According to Boltzmann equation in PET-OMat, on a structure that the potential relaxed and DFT didn't, with Ca's mass set to 173, CaGd2ThAs4 [P2/c] (temperature: 300, mass of: Ca, mass: 173.0) has a four-phonon scattering fraction for heat-carrying phonons at 300 K (BTE, MLIP, one element's mass changed) of 5.9 %, a mean free path above which phonons carry half of the heat at 300 K (Boltzmann transport equation, machine-learned potential, altered mass for one element) of 49.1 nm, an a-axis lattice thermal conductivity at 300 K (BTE, machine-learned potential, atomic mass of one element modified) of 5.91 W m-1 K-1, a b-axis lattice thermal conductivity κ_lat at 300 K with mass substitution on one element (machine-learned interatomic potential, phonon BTE) of 6.17 W m-1 K-1 and a c-axis lattice thermal conductivity κl at T = 300 K from Boltzmann transport with a machine-learning force field (MLFF) and a modified mass for one atomic species of 6.48 W m-1 K-1.